With PBEsol, we obtain for the (0001) surface of Hf6Ta3Sn4C6 (P-3m1) a work function of 4.95 eV.